Calculated properties

compound & symmetry & system & theory & remark & result \\
\hline
Pb2MgCdSn2Se6 & C2 & - & LAK & - & energy at which optical absorption first reaches 10 per micrometre 1.658 eV; optical reflectance for 589 nm light 42.37 %; real refractive index (589 nm) 4.432; extinction coefficient κ (λ = 589 nm) 1.121; real refractive index (193 nm) 1.327; extinction coefficient κ (λ = 193 nm) 1.598 \\
CdCl$_6$KSb & No. 149 & - & N12 & doubtful: it includes the strain energy of another functional's geometry & ΔE$_f$ -1.18 eV per atom \\
HOSY(0 1 0) surface & No. 11 & 9.7 Å film & SCAN+rVV10 & - & computed E$_g$ (direct) 3.403 eV \\
CuPd$_2$Sc(1 0 0) surface & No. 139 & 6.0 Å film & HSEsol & doubtful: it includes the strain energy of another functional's geometry & surface energy 1.78 J m-2 \\
Co$_5$Cr & - & (100)-oriented slab, about 7 Å thick ({110} on the underlying cubic axes), with Rh for the outermost Co & r²SCAN & doubtful & electronic DOS in a window of about ±0.2 eV centered on the Fermi energy 0.963 states/eV per atom; spin polarisation near the Fermi level -61.21 %; maximum local spin moment 2.372 μ_B \\
AgCdKS$_2$ & No. 13 & point defect $\mathrm{S_{i}}^{0}$, 30-atom cell & HSE06 & - & greatest distance moved by any host atom 1.069 Å \\
Ag$_8$LaZn$_4$ & No. 12 & point defect $\mathrm{C_{i}}^{0}$, 26-atom cell, from the pure elements & PBEsol & - & defect formation energy 2.57 eV \\
Cs$_4$IrO$_4$ & No. 12 & - & PBEsol & - & cell volume per atom 24.0 Å3/atom \\
Ge$_2$LaRhZn(1 0 0) surface & No. 119 & 4.2 Å film & PET-OMat-S (machine-learned potential) & - & surface energy 1.01 J m-2 \\
TiMo3 & Fm-3m & (110) surface, 8.8 Å film & HSE06 & - & electronic DOS in a window of about ±0.2 eV centered on the Fermi energy 0.713 states/eV per atom \\
AlAs$_3$In$_2$(0 1 0) surface & No. 44 & 12.6 Å film & PBEsol & - & computed E$_g$ (direct) 0.908 eV \\
CaIn$_2$Zn$_4$ & No. 139 & - & r²SCAN & doubtful & electronic DOS in a window of about ±0.4 eV centered on the Fermi energy 0.347 states/eV per atom \\